DFT results

With DFT (r2SCAN), we obtain for MgNi7Sb2 in I4/mmm a colour CIELAB (L*) of 83, a colour CIELAB (a*) of 0.00, a colour CIELAB (b*) of 8 and a colour CIELAB (C*) of 8.

Calculations on the niobium copper nitride Nb3Cu2N in P4132, No. 213 with DFT (r2SCAN) yield a colour CIELAB (L*) of 79, a colour CIELAB (a*) of 2, a colour CIELAB (b*) of -1 and a colour CIELAB (C*) of 2.

With DFT (r2SCAN), we obtain for YScSn in P4/nmm a colour CIELAB (L*) of 76, a colour CIELAB (a*) of 0.00, a colour CIELAB (b*) of 2 and a colour CIELAB (C*) of 2.

With DFT (r2SCAN), we obtain for Ca4In2Ga in R-3m a colour CIELAB (L*) of 82, a colour CIELAB (a*) of 1, a colour CIELAB (b*) of 4 and a colour CIELAB (C*) of 4.

With DFT (r2SCAN), we obtain for NbV2Si6 in C222 a colour CIELAB (L*) of 76, a colour CIELAB (a*) of 0.00, a colour CIELAB (b*) of 3 and a colour CIELAB (C*) of 3.

With DFT (r2SCAN), we obtain for intermetallic Sr2NiIn2 in C2/m, No. 12 a colour CIELAB (L*) of 79, a colour CIELAB (a*) of 0.00, a colour CIELAB (b*) of 5 and a colour CIELAB (C*) of 5.

Calculations on intermetallic SrMg2In4 in I4/mmm, No. 139 with DFT (r2SCAN) yield a colour CIELAB (L*) of 88, a colour CIELAB (a*) of 0.00, a colour CIELAB (b*) of -1 and a colour CIELAB (C*) of 1.

With DFT (r2SCAN), we obtain for the zirconium ruthenium gallium silicide Zr2Ru5GaSi2 in P4/mbm, No. 127 a colour CIELAB (L*) of 76, a colour CIELAB (a*) of 2, a colour CIELAB (b*) of 0.00 and a colour CIELAB (C*) of 2.

Calculations on the strontium gold germanide SrAu2Ge2 in I4/mmm, No. 139 with DFT (r2SCAN) yield a colour CIELAB (L*) of 74, a colour CIELAB (a*) of -2, a colour CIELAB (b*) of -7 and a colour CIELAB (C*) of 7.

Calculations on intermetallic Ca2MgIn6 in P6/mmm, No. 191 with DFT (r2SCAN) yield a colour CIELAB (L*) of 88, a colour CIELAB (a*) of 1, a colour CIELAB (b*) of 3 and a colour CIELAB (C*) of 3.

With DFT (r2SCAN), we obtain for intermetallic Ca2Pd2Ga3 in C2/m, No. 12 a colour CIELAB (L*) of 79, a colour CIELAB (a*) of 0.00, a colour CIELAB (b*) of 4 and a colour CIELAB (C*) of 4.

Calculations on La2Y2O in P4/mmm with r2SCAN+rVV10 yield a colour CIELAB (L*) of 83, a colour CIELAB (a*) of -2, a colour CIELAB (b*) of 4 and a colour CIELAB (C*) of 4.

Calculations on the barium rhodium gold germanide Ba2RhAuGe in P4/nmm, No. 129 with DFT (r2SCAN) yield a colour CIELAB (L*) of 71, a colour CIELAB (a*) of 4, a colour CIELAB (b*) of 5 and a colour CIELAB (C*) of 7.

Calculations on intermetallic NbVMo in Imma, No. 74 with DFT (r2SCAN) yield a colour CIELAB (L*) of 83, a colour CIELAB (a*) of -1, a colour CIELAB (b*) of 1 and a colour CIELAB (C*) of 1.

With DFT (r2SCAN), we obtain for the manganese cobalt zinc nitride Mn2CoZnN in P4/mmm, No. 123 a colour CIELAB (L*) of 73, a colour CIELAB (a*) of 1, a colour CIELAB (b*) of 6 and a colour CIELAB (C*) of 6.

Calculations on intermetallic Sc3ZrIr4 in R-3m, No. 166 with DFT (r2SCAN) yield a colour CIELAB (L*) of 73, a colour CIELAB (a*) of 8, a colour CIELAB (b*) of 14 and a colour CIELAB (C*) of 16.